1. trigonal GaIn2Sb3 (P3m1), neutral Ga_In defect (site 2 of 2), +2% biaxial strain in the (0001) plane (cubic {111}), 24-atom supercell: DFT-PBEsol (remark: doubtful) density of states within about 0.4 eV of the Fermi level 0.069 states/eV per atom
2. tetragonal Sn4NiCo (P4/mmm), Ag_Ni defect, 1/4 substitution: DFT (r2SCAN) density of states within about 0.4 eV of the Fermi level 0.382 states/eV per atom
3. Sr2Ni2SiGe (Pmm2), As substituting for Ge, 1 in 4: DFT-PBEsol density of states within about 0.4 eV of the Fermi level 0.776 states/eV per atom
4. monoclinic GeC (C2): DFT-PBE density of states within about 0.4 eV of the Fermi level 0.284 states/eV per atom
5. rhombohedral NbTa3C4 (R-3m), neutral V_Ta defect (site 1 of 2), 32 atoms per supercell: r2SCAN+rVV10 density of states within about 0.4 eV of the Fermi level 0.303 states/eV per atom
6. rhombohedral NbTaC2 (R-3m), Nb-site vanadium, 1/7 substitution: DFT (r2SCAN) density of states within about 0.4 eV of the Fermi level 0.324 states/eV per atom
7. tetragonal AuAg (P4/mmm): PW91 density of states within about 0.4 eV of the Fermi level 0.260 states/eV per atom
8. tetragonal Cr3W2Ta3N4 (P4mm): DFT (LDA) density of states within about 0.4 eV of the Fermi level 0.392 states/eV per atom
9. hexagonal WTaS4 (P-6m2), I_S defect (next to 3 Ta), 1/16 substitution: rev-vdW-DF2 density of states within about 0.4 eV of the Fermi level 0.254 states/eV per atom
10. anti-Th3P4-type La4Sb3, Bi_Sb defect, 1/12 substitution: DFT (r2SCAN) density of states within about 0.4 eV of the Fermi level 0.926 states/eV per atom
11. hexagonal MoTiSe4 (P-6m2), Mo-site vanadium, 1/4 substitution: optB88-vdW density of states within about 0.4 eV of the Fermi level 0.453 states/eV per atom
12. trigonal NiCuSe2 (P3m1), neutral V_Ni defect (next to 3 Ni and 3 Se), 36 atoms per supercell: DFT (r2SCAN) density of states within about 0.4 eV of the Fermi level 0.555 states/eV per atom
13. monoclinic TiMo2NbN4 (P2/m): WC+SOC density of states within about 0.4 eV of the Fermi level 0.335 states/eV per atom
14. orthorhombic Pb2SnIn3Na2 (Pmmm): DFT-PBEsol density of states within about 0.4 eV of the Fermi level 0.503 states/eV per atom
15. θ-TaN (P-6m2): DFT (LDA) density of states within about 0.4 eV of the Fermi level 0.061 states/eV per atom
16. cubic ZrN: DFT (r2SCAN) density of states within about 0.4 eV of the Fermi level 0.324 states/eV per atom
17. Hf3Zr2N5 (C2/m): DFT-PBE density of states within about 0.4 eV of the Fermi level 0.327 states/eV per atom
18. tetragonal VTa2C3 (I4/mmm), neutral v_C defect (next to 5 Ta and 1 V), 30 atoms per supercell: DFT-PBEsol density of states within about 0.4 eV of the Fermi level 0.459 states/eV per atom
19. AuAgIn (F-43m), neutral Ag-on-Au antisite, 24-atom cell: DFT-PBEsol (remark: doubtful) density of states within about 0.4 eV of the Fermi level 0.364 states/eV per atom
20. trigonal MoTaS3Se (P3m1), Sb_S defect (site 1 of 3), 1/12 substitution: optB88-vdW density of states within about 0.4 eV of the Fermi level 0.348 states/eV per atom
21. tetragonal Ni2KSe2 (I4/mmm): AM05 density of states within about 0.4 eV of the Fermi level 1.128 states/eV per atom
22. fluorite-type CoSi2 (Fm-3m), neutral V_Co defect, 24 atoms per supercell: DFT (r2SCAN) density of states within about 0.4 eV of the Fermi level 0.319 states/eV per atom
23. rhombohedral Si4CGe3 (R3m), neutral V_Si defect (site 3 of 4), 32 atoms per supercell: DFT-PBEsol density of states within about 0.4 eV of the Fermi level 0.203 states/eV per atom
24. PtSe2, Sb_Se defect in a sheet, doped with 7.14% antimony: GFN1-xTB (tight binding) density of states within about 0.4 eV of the Fermi level 0.255 states/eV per atom